Computed values

4H-silicon carbide in P6_3mc, Si_C-V_C complex, 4H polytype, charge +1, spin 1/2, on the quasi-cubic site of C and the quasi-cubic site of C, about C1 symmetry, nucleus: Si with 3 C at 1.85 to 1.89 Å, 3.2 Å from the atom with the most spin
functional: PBEsol on HSE06 geometries
local spin population from Voronoi analysis: 0.142 electrons

clean Mo(110) surface, reaction Ru(tmm)(CO)3 → Ru(tmm)(CO)3* (between the inhibitors; Ru(tmm)(CO)3 = tricarbonyl(trimethylenemethane)ruthenium) at a full inhibitor layer of ethanol (bound by EtOH → C2H5O* + ½ H2; 5.9 per nm²), less one molecule per cell,, cell footprint 1.54 nm²
functional: rev-vdW-DF2//r²SCAN+rVV10
remark: not checked against measurements; the inhibitors move aside, over an unknown barrier; the reference layer relaxed to a lower form
ΔE_rxn (separated reactants → adsorbed products): -3.34 eV

a regular Ga-O bond near the interface of amorphous HfO2 on amorphous InGaZnO4, 1.4 Å into the amorphous InGaZnO4 from interface 1, total charge 0, reaction: among the atoms of Ga-O + HF, a step that breaks Ga-O, In-O, In-O, In-O, In-F, In-O, In-O, Zn-O, Zn-O, O-Hf, O-Hf and Hf-O and forms Ga-F, Ga-O, Ga-O, Ga-O, In-O, In-O, In-O, In-O, Zn-O, O-Hf, Hf-O, Hf-O and Hf-H
functional: HISS
remark: one path at one site in one model; a more direct path may be much lower; may include a change elsewhere in the stack; not checked against measurements
Ea,fwd: 1.38 eV
ETS − EFS: 0.14 eV

Ni2Si in Pnma, 0.2 at.% excess Si
functional: PBEsol + transition-state theory with r²SCAN vibrations
remark: the same calculation in r2SCAN missed its lab check on diffusion in compounds; a lower path may exist
Arrhenius activation energy of the a-axis net-transport diffusion coefficient (not the tracer one) of Ni at 300 °C: 1.44 eV
log10 of the mass-transport (non-tracer) diffusion coefficient of Ni along the a axis in cm²/s at 100 °C: -23.4
log10 of the mass-transport (non-tracer) diffusion coefficient of Ni along the a axis in cm²/s at 300 °C: -16.6
log10 of the mass-transport (non-tracer) diffusion coefficient of Ni along the a axis in cm²/s at 400 °C: -14.7

clean Ru(0001) surface, HfCl4 adsorbed on a full inhibitor layer of 1-hexyne (bound by BuCCH → C6H9* + ½ H2; 6.3 per nm²), cell footprint 1.57 nm²
functional: r²SCAN+rVV10
remark: not checked against measurements
ΔE_ads for the molecularly adsorbed state (negative = stable): -0.34 eV

W2C (ditungsten carbide) in P-31m, vacancy-mediated migration of ruthenium, on the W sublattice, in a pair with one W vacancy
functional: r²SCAN
Bader charge on Ru at the saddle point: -0.06 e
magnetic moment of Ru at the transition state: 0.0 Bohr magnetons
saddle-point relaxation volume: -4.4 Å3
nearest ruthenium-carbon distance at the transition state: 2.07 angstrom
nearest ruthenium-tungsten distance at the transition state: 2.58 angstrom

gas-phase dissociation Mo(MeCp)(CO)(NO)⁻ → Mo(MeCp)(CO)⁻ + NO
functional: ωB97M-V//ωB97X-D3(BJ)
remark: not checked against measurements; a ground state's spin is unsure
dissociation energy D_0: 3.83 eV

monoclinic (P21/c) ZrO2 with Y on 6.25% of the cation sites and F on 3.12% of the anion sites, stress-free, one quasi-random Zr30Y2O62F2 cell
functional: HSE06 on r²SCAN+rVV10 geometries
remark: not checked against measurements
energy relative to the polar o-phase (Pca2_1): -55.9 meV per formula unit